DD-PBE0 on HSE06 geometries predicts that a defect pair of Zr on the Si site and the O self-interstitial (Zr_Si–Oᵢ) in quartz (silicon(IV) oxide) (space group P3₂21) (charge +2, spin 1, about C1 symmetry, nucleus: O with 1 O at 1.22 Å, part of the defect and with the most spin) has an isotropic hyperfine interaction with the oxygen-17 nucleus of -57.0 MHz, an anisotropic ¹⁷O hyperfine coupling constant b (A∥ = a + 2b) of 58.6 MHz, a ¹⁷O quadrupolar coupling constant CQ of -7.58 MHz and a ∫(ρ↑ − ρ↓) dV over the atom's Voronoi cell of 1.215 electrons.